Calculated properties

[r2SCAN+U] Mn5TiP6O24 (P1, no. 1): calculated dE_g^dir/d ln V = -0.05 eV, relative change in magnetic moment per unit volumetric strain, (dM/M)/(dV/V) = 0.19, bulk modulus −V(∂P/∂V) = 128 GPa